Calculated properties

GGA-PBEsol gives the (0 0 1) surface plane of Pt$_4$Co$_3$Fe$_2$ (C2/m) (d$_{slab}$ = 15.0 Å) a net moment of 1.43 μB per atom.
GGA-PBEsol gives Ge$_{\mathrm{Si}}$ (next to 4 Ni) in NiVSi (P3m1) (1 of 12 replaced) a substitution energy of 0.47 eV.